At the r2SCAN level, LaCo6Si4 (P-6m2) shows a K_0 of 171 GPa.

According to r2SCAN, Nd5AsS5 (C2/m) (remark: 4f levels left out) has a computed band-gap energy of 0.00 eV.

At the r2SCAN's bands fitted to HSE06's (with spin-orbit coupling) level, Ag2ZnSiSe3S (Cm) (temperature: 900, bands: hse06, doping: 19) shows a band gap E_g used in the calculation (HSE06 including spin–orbit interaction, overlap counted as negative) of 1.51 eV.

At the HSE06 level, CuMgInTe3 (C2221) shows a computed band-gap energy of 1.46 eV.